Simulation summary

Formula	System	Functional	Remark	Result
gaseous SbHF	name: fluorohydridoantimony	ωB97X-D3(BJ)	-	zero-point energy 0.203 eV
aqueous etch step in which H2O, aided by the F⁻ ion, breaks the Si-Ge bond of the SiGe model cluster SiH$_2$(GeH$_3$)-GeH$_3$	associative alternative to the lowest reaction path identified, at 1 M etchant with 3 more explicit waters	r2SCAN-D4/SMD//B3LYP-D4	this method missed its lab check; rough, as a constrained structure stands in for a saddle; ωB97M-V's barriers for Ge and SiGe are far above those from measured etch rates	Gibbs energy barrier at 25 °C (largest rise from the reactants or any minimum reached first) 94.2 kJ/mol
neutral V atom interacting with a neutral Fe atom in vacuum	lowest electronic state located, positive if the negative end points away from Fe	scalar-relativistic r2SCAN	-	dipole moment (0.2 Å apart) 1.41 D; dipole moment (0.25 Å apart) 0.95 D; dipole moment (0.3 Å apart) 0.43 D; dipole moment (0.35 Å apart) 0.18 D; dipole moment (0.4 Å apart) -0.29 D; dipole moment (0.45 Å apart) -1.95 D
bare (10$\bar{1}$0) face of AlN	surface Al atom (bonded to 3 N, and to C of the adsorbate; 0.1 Å below the adsorbate-free surface's top heavy atom) beside reacted SiMe3Cl (split into C3H9Si (on Al and N) and Cl (on Al)), 1.08 nm⁻² coverage	r2SCAN ΔSCF on r2SCAN+rVV10 geometries	its lab check passed, but had no case like this; other products may be lower	core-level Al 2p3/2 binding-energy shift (relative to the substrate's own line) 0.64 eV; initial-state part of the Al 2p3/2 shift (relative to the substrate's own line) 0.47 eV; final-state (screening) part of the Al 2p3/2 shift (relative to the substrate's own line) 0.17 eV
Ir(C$_2$H$_4$)(CO)$_3$* → Ir(CO)$_3$* + C$_2$H$_4$* on Al/Ir-terminated IrAl(110)	-	harmonic transition-state theory on r2SCAN+rVV10//rev-vdW-DF2	the same calculation in rev-vdW-DF2 missed its lab check on barriers; the barrier may be too low, as DFT didn't follow the whole path; the barrier may be far too high, as the path may not begin at the reactant's lowest pose	log10 of the forward rate constant in s⁻¹ (200 °C) 4.9; log10 of the forward rate constant in s⁻¹ (300 °C) 6.5; log10 of the forward rate constant in s⁻¹ (400 °C) 7.6; log10 of the backward rate constant in s⁻¹ (300 °C, per site at unit coverages) 1.5
a-In–Ga–Zn–O with cation ratio In:Ga:Zn = 3:1:2	O atom (bonded to 3 In; 3.48 Å from the defect) at interstitial H (charge +1; as a hydroxyl; nearest metals Zn at 2.3 Å, Zn at 2.3 Å, In at 2.6 Å, In at 2.9 Å and In at 3.0 Å)	r²SCAN	not checked against measurements; a learned potential made the glass; without the cell's charged background, about 0.2 eV higher per unit of positive charge; with the core hole its sign may differ	initial-state O 1s binding-energy shift (relative to its element's mean in the defect-free film) -0.12 eV; initial-state O 1s binding-energy shift (relative to the same atom without the defect) 0.31 eV
Al$_2$O$_3$/As-terminated GaAs(001)	mean line of the regular O atoms inside the amorphous Al2O3 in a stack	PBEsol on HSE06 geometries	one small model of the interface	standard deviation over atoms of the initial-state O 1s shift 0.49 eV
bare anatase TiO2(101)	ordered monolayer of the carboxylic acid C5H10O2 (R-COOH → RCOO* + H*, R = butyl, H* on a surface anion)	rev-vdW-DF2	this kind of calculation missed its lab check; at one density or more, protons moved, so the layer isn't quite the equation's product	packing density with the lowest energy per molecule (out of 2.58, 3.45 and 5.17) 2.58 molecules/nm²
N dangling bond (backed by three Ga) near the interface of Si$_3$N$_4$ on the polar faces of GaN	0.8 Å into the GaN from interface 2, the N face, (000-1), of GaN against Si3N4, total charge 0, reaction: N• + H2 → N-H + H	r2SCAN+rVV10	one path at one site in one model; the released atom ends up bonded, not free; not checked against measurements	energy of the transition state relative to the neutral dangling bond alone and H2 in the gas 0.46 eV; reaction energy from separated reactants to separated products -0.21 eV
SiBr$_3$Cl on the Si-terminated C49-TiSi$_2$(021) surface (a < c < b)	-	r2SCAN+rVV10//rev-vdW-DF2	the same calculation in rev-vdW-DF2 missed its lab check	adsorption energy (negative if bound) -0.45 eV; formation energy (against HCl(g), SiH4(g), HBr(g) and H2(g)) -3.62 eV
4H-SiC	V$_{C}$-B$_{Si}$ pair, 4H polytype, charge 0, spin 1/2, on the hexagonal site of C and the quasi-cubic site of Si, about Cs symmetry, nucleus: Si with 3 C at 1.88 to 1.93 Å, 3.11 Å from the atom with the most spin, mean of 2 alike	r2SCAN on HSE06 geometries	the isotropic part lacks core polarization	isotropic ²⁹Si hyperfine coupling a -60.3 MHz; axial ²⁹Si hyperfine coupling b (A∥ = a + 2b) -9.78 MHz
third transition state in the aqueous cleavage of the Si-N bond of Si(NH2)3-NHSiH3 (a cluster model of silicon nitride) by water (helped by ethylenediamine)	3 further explicit waters, etchant at 1 mol/L, associative path; at this point: H transfer	ωB97M-V/SMD//B3LYP-D4	-	Si-N Wiberg bond order (bond to the leaving group) 0.67; intrinsic atomic orbital charge on the central Si 1.70 e; intrinsic atomic orbital charge on the leaving N -1.17 e
amorphous fluorinated silicon oxide (SiOF) with 7 at.% fluorine (simulation cell Si$_{36}$F$_8$O$_{68}$)	reaction Si-F + NH3 → Si-NH2 + HF of one molecule with one Si-F bond, one 1.58 Å bond chosen for a low-energy final state, first coordination shell 1 F + 3 O around the attacked Si and 1 Si around the leaving F	r2SCAN+rVV10	not checked against measurements; the glass is a bond-switching model	energy of the molecule beside the bond before it reacts (relative to the free gas and the empty glass) -0.36 eV
H at the bcc Mo Σ9 (221)[1$\bar{1}$0] symmetric tilt GB	site of lowest segregation energy, one solute atom per 0.89 nm²	r²SCAN	-	shortest H-Mo distance from the solute 1.92 Å; Bader charge of the H solute -0.48 e; Voronoi volume of the H solute 11.4 Å³
MgO(111) (hydroxylated, bridging OH: 13.1 nm⁻²)	F atom (bonded to 3 Mg of the surface; accepting an H bond from O) of reacted HF (split into F (on Mg) and H2O (with OH from the slab, with no bond to the surface)), 1.09 nm⁻² coverage	r2SCAN on r2SCAN+rVV10 geometries	other products may be lower	Bader charge of F (ground state) -0.88 e; Bader charge of F (with the core hole, counting its charge) -0.06 e; adsorbate's gain of Bader electrons with the core hole (which overstates the charge transfer) 0.18
benzaldehyde adsorbed on TiN(111), with a full layer of O in the places of the next N	coverage 1.08 per nm², intact	vdW-DF2	an idealized termination; a bond of the surface opens	shortest bond from adsorbate O to surface Ti 1.95 Å
a-In–Ga–Zn–O with cation ratio In:Ga:Zn = 2:1:2	O atom (bonded to 2 In and 1 Ga; 2.69 Å from the defect) at interstitial H (charge -1; as H on metal; nearest metals Ga at 1.6 Å, Ga at 2.1 Å, Zn at 2.9 Å, Ga at 3.2 Å and Ga at 3.2 Å)	r²SCAN	not checked against measurements; a learned potential made the glass; usually not the lowest form at this charge; without the cell's charged background, about 0.2 eV higher per unit of positive charge; with the core hole its sign may differ	initial-state O 1s binding-energy shift (relative to its element's mean in the defect-free film) -0.25 eV; initial-state O 1s binding-energy shift (relative to the same atom without the defect) -0.05 eV
pristine Al(111)	surface Al atom (bonded to 6 Al, and to C of the adsorbate; 0.3 Å above the adsorbate-free surface's top heavy atom) beside intact adsorbed acetylacetone (enol), 0.91 nm⁻² coverage	r2SCAN+rVV10	-	shortest bond length Al-Al 2.78 Å; longest bond length Al-Al 2.92 Å; bond length Al-C (to the adsorbate) 2.11 Å
cerium-doped HfO$_2$ in the polar Pca2_1 phase, Ce on 12.5% of cation sites	(111) epitaxial film, -2% biaxial strain, alloy modeled by one Hf$_{28}$Ce$_4$O$_{64}$ SQS	r²SCAN	not checked against measurements	lattice constant a 5.237 Å; lattice constant b 5.054 Å; lattice constant c 5.100 Å
the gas-phase dissociative electron attachment e⁻ + Mg(NH2)(NEtMe) → Mg(NH2)⁻ + NEtMe	-	CCSD(T)//ωB97X-D3(BJ)	not checked against measurements	thermochemical threshold energy at 0 K 1.97 eV
a-In–Ga–Zn–O with cation ratio In:Ga:Zn = 5:1:3	Zn atom (bonded to 4 O; to 5 O without the defect; 3.63 Å from the defect) at interstitial H (charge -1; as a hydroxyl; nearest metals Zn at 2.6 Å, In at 2.6 Å, Zn at 3.0 Å, In at 3.0 Å and In at 3.2 Å)	r²SCAN	not checked against measurements; a learned potential made the glass; it may ionize in a larger cell; metals trap two of the electrons, and in HSE06 such forms are almost never as stable as charge +1; includes a lasting rearrangement of the glass; without the cell's charged background, about 0.2 eV higher per unit of positive charge; with the core hole its sign may differ	initial-state Zn 1s binding-energy shift (relative to its element's mean in the defect-free film) -0.17 eV; initial-state Zn 1s binding-energy shift (relative to the same atom without the defect) 0.39 eV
gas-phase reaction [LuH3]2 → 2 LuH3	-	ωB97M(2)//PBE0-D3(BJ)	not checked against measurements	dissociation enthalpy at 298 K 264.5 kJ/mol
gaseous PH2(NCO)	name: (isocyanato)phosphine	ωB97X-D3(BJ)	-	zero-point energy 0.861 eV; lowest harmonic wavenumber 60 cm-1; highest harmonic wavenumber 2440 cm-1
RhCl(CO) adsorbed on the Rh(111) surface precovered with 6.0 × 10^14 CO/cm²	slab area 1.01 × 10⁻¹⁴ cm² per cell	rev-vdW-DF2	-	shortest bond from adsorbate Rh to surface Rh 2.51 Å; shortest bond from adsorbate C to surface Rh 2.05 Å; shortest bond from adsorbate Cl to surface Rh 2.43 Å; Rh-C bond length within the adsorbate 1.95 Å; C-O bond length within the adsorbate 1.17 Å; Rh-Cl bond length within the adsorbate 2.33 Å